Computed values

Task: estimate the DD-PBE0 on HSE06 geometries result for the Zr–Y complex (ZrAl–YAl) in 2H-AlN (charge -1, spin 1, about Cs symmetry, nucleus: N with 2 Al at 1.80 Å, 1 Zr at 2.10 Å and 1 Y at 2.25 Å, 2.1 Å from the atom with the most spin) (remark: sensitive to the k-mesh).
Answer: a_iso(¹⁴N) -1.95 MHz, dipolar hyperfine coupling T of ¹⁴N (A∥ = A_iso + 2T) -0.72 MHz, ¹⁴N nuclear quadrupole coupling constant 0.73 MHz and Voronoi spin population of the atom 0.094 electrons